[DFT-HSE06] Zn4Ga3Al5O16 (R32): static dielectric constant = 9.3